Simulation summary

DFT (PBEsol) gives MgZn2HgSSe3 in No. 6 a bulk modulus of 59 GPa. DFT (r2SCAN) gives MgBeSi2As2P2 in C2 a bulk modulus of 81 GPa. PET-OMAD-S (machine-learned potential) gives InAlTe3 in No. 9 a bulk modulus of 22 GPa. SevenNet-l3i5 (machine-learned potential) gives ZnAl2Se2S2 in P-42m a bulk modulus of 47 GPa.